{"formula": "La2Ir5Ga4", "sg": "#69", "xc": "r2SCAN", "400–700 nm absorption cross section per volume of a sphere in water in the small-particle limit [μm²/μm³]": 17, "700–1350 nm absorption cross section per volume of a sphere in water in the small-particle limit [μm²/μm³]": 4.9}
{"formula": "ScFe2B2C", "sg": "I4/mmm", "xc": "r2SCAN", "shear modulus [GPa]": 84.2, "Young's modulus E [GPa]": 218, "ν": 0.30, "density [g/cm3]": 5.07, "bulk modulus of elasticity [GPa]": 178, "universal anisotropy index A^U": 2.4}
{"formula": "Ba2NiRhSi2", "sg": "#115", "xc": "r2SCAN+rVV10", "N(EF) [per eV per atom]": 0.47}
{"formula": "C10H8O8Zn", "sg": "C2/c", "xc": "r2SCAN+rVV10", "shear modulus [GPa]": 13.5, "Young's modulus E [GPa]": 33.9, "ν": 0.25, "density [g/cm3]": 2.09, "bulk modulus of elasticity [GPa]": 22.1, "universal anisotropy index A^U": 2.0}
{"formula": "BaSrPH", "sg": "#38", "xc": "r2SCAN+rVV10", "b-axis hole mass mh,b [m₀]": 0.30, "a-axis hole mass mh,a [m₀]": 1.1, "hole effective mass along [001] [m₀]": 1.2}
{"formula": "CsHg2InBr8", "sg": "#2", "xc": "r2SCAN+rVV10", "average net Bader charge per Cs atom [e]": 0.87, "average net Bader charge per Hg atom [e]": 0.72, "average net Bader charge per In atom [e]": 1.50, "average net Bader charge per Br atom [e]": -0.48}
{"formula": "SbI5F6", "sg": "#2", "xc": "r2SCAN+rVV10", "E_above_hull [meV per atom]": 0.0, "E_coh per atom [eV/atom]": 2.73, "density [g/cm3]": 4.68, "SOC-corrected formation energy [eV/atom]": -1.444}
{"formula": "C16H22ORu", "sg": "#2", "xc": "r2SCAN+rVV10", "electron effective mass at 12° from the b axis [m₀]": 1.1, "electron effective mass at 8° from the a axis [m₀]": 7.7, "electron mass 3° off the ab-plane normal [m₀]": 12}
{"formula": "CuTi3V2(PO4)6", "sg": "#1", "xc": "r2SCAN+U", "saturation magnetisation μ_0M_s [T]": 0.13}
{"formula": "HT-lithium cobalt dioxide", "xc": "HSE06", "calculated smallest valence-to-conduction band separation at the same k-point [eV]": 4.31, "bandgap calculated with spin–orbit coupling (SOC) [eV]": 4.23}
{"formula": "Au2BiP2", "sg": "#12", "xc": "r2SCAN", "mean Bader atomic volume of gold [Å³]": 22.9, "mean Bader atomic volume of bismuth [Å³]": 26.9, "mean Bader atomic volume of phosphorus [Å³]": 19.5}
{"formula": "K4HfSe4", "sg": "#137", "xc": "r2SCAN+rVV10", "average net Bader charge per K atom [e]": 0.81, "average net Bader charge per Hf atom [e]": 1.93, "average net Bader charge per Se atom [e]": -1.29}